DFT results

Task: estimate the r2SCAN result for orthorhombic BaIrSi2 [C222_1, no. 20].
Answer: Ba 5p PDOS per atom integrated over occupied states 5.9, occupied Ba 5p band center relative to the Fermi level -13.73 eV, Ir 5d PDOS per atom integrated over occupied states 8.2, occupied Ir 5d band center relative to the Fermi level -3.33 eV, Si 3p PDOS per atom integrated over occupied states 3.0 and occupied Si 3p band center relative to the Fermi level -3.64 eV